First-principles data

PET-MAD-S 1.6 (machine-learned potential) gives In3Al3N2Sb4 in #156 an enthalpy of formation of 0.1 eV atom⁻¹. mBEEF gives Ba2GaAl in #160 ((0001)-plane biaxial strain: +3%) (remark: doubtful) an average electron speed at the Fermi level of 2.504 10⁵ m/s. GFN1-xTB (tight binding) gives PbSi5C6 in P31m a hole effective mass (harmonic mean over directions) of 1.019 m0. M06-SX predicts that HfSn4S10 in C2/m has a computed band-gap energy of 2.0 eV. r2SCAN predicts that LaAuO3 in #11 has an average electronic part of the relative permittivity of 5.077 and a long-wavelength refractive index n∞ averaged over polarisation directions of 2.253. r2SCAN gives InGaV2O8 in C2/m an average electron effective mass of 3.30 m0. GW (G₀W₀@HSE06) predicts that Ruddlesden-Popper Ba2SnO4 in I4/mmm (+1.5% uniaxial strain along [100]) has a computed direct gap Eg,dir of 5.288 eV. PET-OMAD-S (machine-learned potential) predicts that BaAs in P-6m2 (remark: without LO-TO splitting) has a top zone-centre optical mode of 172 cm-1. PBEsol gives PbLaKSeTe2 in #63 a vt (polycrystal) of 1.059 km/s and a Debye temperature from elastic constants of 106.9 K. HSE06 predicts that LiRhTe2 in #166 has a computed band-gap energy of 0.5 eV. HSEsol predicts that TiMo5Sb2 in #115 has a computed band-gap energy of 0.0 eV. PBEsol predicts that KLiCdO2 in P3m1 has an incompressibility of 64 GPa. PBEsol predicts that Rh3Al in #221 (in the unit cell of Rh3Ga) has an electron-phonon coupling constant λ of 0.508 and an electron MFP at 300 K of 3.859 nm. rVV10 predicts that CB4Cl6O in R3m has a lowest ω_opt(Γ) (< 0 if imaginary) of 32.56 cm-1. In the lab, unstrained CdS (sphalerite, F-43m) shows a band gap of 2.42 eV (298 K). DD-r2SCANH predicts that cubic CdS in #216 (uniaxial strain ε = -1.5% along [111]) has a computed direct gap Eg,dir of 2.396 eV. HSE06 predicts that Sc4SnC2Sb in #187 has a D(E) averaged from about 0.2 eV below to about 0.2 eV above EF of 0.286 states/eV per atom, an arithmetic mean of the Voigt and Reuss shear moduli of 64.68 GPa, a Young's modulus (Voigt–Reuss–Hill average) of 161.0 GPa, an elastic stiffness coefficient c11 of 196.3 GPa, an elastic stiffness coefficient c12 of 68.31 GPa and an elastic stiffness coefficient c13 of 55.09 GPa.